Simulation summary

Q: What does r²SCAN give for Cr12AlGaGe2 in Fm-3 (remark: doubtful: the reference from which the result counts may be unsound)?
A: The formation enthalpy is 0.10 eV per atom.

Task: estimate the revTPSS result for Bi on the Si site (BiSi) in Pd2Si (palladium silicide) in Fm-3m, no. 225 (1 in 8) (remark: doubtful: it includes the strain energy of another functional's geometry).
Answer: substitutional energy 2.51 eV

Q: What does PBEsol give for the (11-20) surface plane of CuSr2O2Br in R-3m, no. 166 (4.0 Å film)?
A: The electron affinity χ is 1.68 eV.

Task: estimate the LDA result for V4C3Si in P63/mmc, no. 194 (remark: doubtful: it includes the strain energy of another functional's geometry).
Answer: formation enthalpy -0.58 eV per atom